O out-diffusion at the Ru(0001) surface, the most weakly bound atom of an adsorbed layer of 15.7 O atoms/nm² (9 per cell), with the others left on the surface, from its most stable site up to 2.15 Å deep to that on the surface; BEEF-vdW on rescaled rev-vdW-DF2 geometries (remark: not checked against measurements); overall activation barrier Ea (not ZPE-corrected) 2.31 eV
Cl-covered Si(001)-2×1, reaction P(SiH3)3(g) + Cl* → P(SiH3)2* + SiH3Cl(g) (exchange with a surface group; the two bonds swap partners) at a surface Si atom, 2.36 nm² cell; HSE06-D3(BJ)//r2SCAN+rVV10 with a ωB97M-V cluster correction (remark: not checked against measurements; includes a rearrangement after desorption); overall kinetic barrier (largest E_later − E_earlier over all pairs of states, counting desorption) 1.34 eV
hydroxylated HfO2(-111) of the monoclinic phase, with 2.3 terminal and 2.3 bridging OH groups and 2.3 H2O per nm², reaction O-H* + Hf(NMe2)4 → O-Hf(NMe2)3* + HNMe2 (first ligand exchange), 1.31 nm² cell; HSE06-D3(BJ)//r2SCAN+rVV10 (remark: r2SCAN+rVV10 missed its lab check on barriers; a barrierless path may exist; the path ends above the lowest product, and the step's own rise may be far lower); overall kinetic barrier (largest E_later − E_earlier over all pairs of states, counting desorption) 0.44 eV
Ti(0001) with 3.4 Cl per nm² on its terrace, etch step *TiCl2 + *Cl → TiCl3(g) (the Ti is an adatom, and takes Cl from the terrace), 1.19 nm² cell; RPBE//r2SCAN+rVV10 (remark: not checked against measurements; its electronic state is in doubt; r2SCAN+rVV10's magnetism here may be an artefact; the open-shell product is less sure); overall barrier height with desorption, max(Ej − Ei) for state j after state i 3.42 eV
N diffusion toward the bulk at the Al-terminated NiAl(100) surface, 1.5 N atoms/nm², from its most stable site up to 2.15 Å deep to that 2.15 to 4.3 Å deep; BEEF-vdW on rescaled rev-vdW-DF2 geometries (remark: not checked against measurements; run without spin, though it may be magnetic); overall activation barrier Ea (not ZPE-corrected) 0.98 eV
outward diffusion of O at the Al/Ir-terminated IrAl(110) surface, the most weakly bound atom of an adsorbed layer of 5.9 O atoms/nm² (3 per cell), with the others left on the surface, from its most stable site up to 2.15 Å deep to that on the surface; BEEF-vdW on rescaled rev-vdW-DF2 geometries (remark: not checked against measurements; metastable, as a structure with another adatom moved lies lower; the saddle leads to a state with another adatom moved); overall activation barrier Ea (not ZPE-corrected) 0.04 eV
GaF3(01-12) with a single extra GaF3 formula unit, ligand transfer F* + HCl → Cl* + HF, which hands Cl to the added Ga atom (originally bonded to 6 F), 2.01 nm² cell; r2SCAN+rVV10 (remark: this method missed its lab check on barriers; a barrierless path may exist; a surface atom is also pulled from its site; the product has a lower form; the saddle may be that of another motion); overall barrier height with desorption, max(Ej − Ei) for state j after state i 1.47 eV
outward hopping of H atoms at the Al-terminated (001) facet of θ-CuAl2, 1.4 H atoms/nm², from its most stable site up to 2.15 Å deep to that on the surface; RPBE on rescaled rev-vdW-DF2 geometries (remark: not checked against measurements); overall activation barrier Ea (not ZPE-corrected) 0.37 eV